First-principles data

With LAK on r2SCAN geometries, we obtain for an O atom (bonded to 1 Ga and 3 Zn; 3.22 Å from the defect) at an O vacancy (charge +2; the missing O was bonded to 2 Ga and 1 Zn; nearest metals Zn at 1.8 Å, Ga at 2.1 Å, Ga at 2.6 Å, Zn at 3.0 Å and Ga at 3.3 Å) in amorphous Ga-Zn mixed oxide with a molar Ga-to-Zn ratio of 2:1 (remark: such values missed their lab check; a learned potential made the glass) a ¹⁷O quadrupole coupling C_Q (eQV_zz/h) of 2.32 MHz.

Calculations on an O atom (bonded to 1 In and 2 Ga at 1.83 to 2.19 Å) in amorphous indium gallium zinc oxide with an atomic ratio of In:Ga:Zn = 2:3:1 (defect-free, melt-quenched sample 8) with r2SCAN (remark: such values missed their lab check; a learned potential made the glass) yield a ¹⁷O quadrupole coupling C_Q (eQV_zz/h) of 5.22 MHz and an electric field gradient asymmetry parameter of 0.29.

With LAK on r2SCAN geometries, we obtain for an O atom (bonded to 3 In and 1 Ga; 3.22 Å from the defect) at interstitial H (charge +1; as a hydroxyl; nearest metals In at 2.6 Å, In at 2.7 Å, In at 2.7 Å, Ga at 2.8 Å and In at 3.0 Å) in amorphous indium gallium zinc oxide with an atomic ratio of In:Ga:Zn = 3:2:1 (remark: such values missed their lab check; a learned potential made the glass) a ¹⁷O quadrupole coupling C_Q (eQV_zz/h) of -2.20 MHz.

Calculations on an O atom (bonded to 3 Ga; to 4 Ga without the defect; 2.42 Å from the defect) at an O vacancy (charge +2; the missing O was bonded to 3 Ga; nearest metals Ga at 1.9 Å, Ga at 1.9 Å, Ga at 2.0 Å, Ga at 3.1 Å and Ga at 3.2 Å) in amorphous Ga2O3 with HSE06 on r2SCAN geometries (remark: such values missed their lab check; a learned potential made the glass) yield a ¹⁷O quadrupole coupling C_Q (eQV_zz/h) of 3.03 MHz.

With r2SCAN, we obtain for an O atom (bonded to 1 In and 3 Zn; 3.09 Å from the defect) at interstitial H (charge +1; as a hydroxyl; nearest metals Zn at 2.3 Å, In at 2.7 Å, Zn at 2.8 Å, In at 2.9 Å and Zn at 3.0 Å) in amorphous In-Zn oxide (In:Zn = 1:2) (remark: such values missed their lab check; a learned potential made the glass; includes a lasting rearrangement of the glass) a ¹⁷O quadrupole coupling C_Q (eQV_zz/h) of -2.33 MHz and an electric field gradient asymmetry parameter of 0.30.

With HSE06 on r2SCAN geometries, we obtain for an O atom (bonded to 1 In and 2 Ga; 3.06 Å from the defect) at an O vacancy holding two H (charge +2; as one H on metal and a hydroxyl; the missing O was bonded to 3 Ga; nearest metals Ga at 1.8 Å, Ga at 2.1 Å, Ga at 2.1 Å, Ga at 3.1 Å and Ga at 3.6 Å) in amorphous In-Ga mixed oxide with a molar In-to-Ga ratio of 1:5 (remark: such values missed their lab check; a learned potential made the glass) a ¹⁷O quadrupole coupling C_Q (eQV_zz/h) of 5.64 MHz.

With LAK on r2SCAN geometries, we obtain for an O atom (bonded to 2 Ga and 2 Zn; 3.87 Å from the defect) at an O vacancy holding one H (charge +1; as H on metal; the missing O was bonded to 1 Ga and 2 Zn; nearest metals Zn at 1.8 Å, Ga at 1.8 Å, Ga at 2.8 Å, Zn at 2.9 Å and Zn at 3.4 Å) in amorphous indium gallium zinc oxide with an atomic ratio of In:Ga:Zn = 1:3:6 (remark: such values missed their lab check; a learned potential made the glass) a ¹⁷O quadrupole coupling C_Q (eQV_zz/h) of -2.43 MHz.

Calculations on an O atom (bonded to 2 In and 1 Ga; 2.98 Å from the defect) at interstitial H (charge -1; as H on metal; nearest metals In at 1.8 Å, Ga at 2.9 Å, Ga at 3.0 Å, Ga at 3.2 Å and Ga at 3.3 Å) in amorphous In-Ga mixed oxide with a molar In-to-Ga ratio of 1:1 with r2SCAN (remark: such values missed their lab check; a learned potential made the glass; usually not the lowest form at this charge) yield a ¹⁷O quadrupole coupling C_Q (eQV_zz/h) of 4.95 MHz and an electric field gradient asymmetry parameter of 0.69.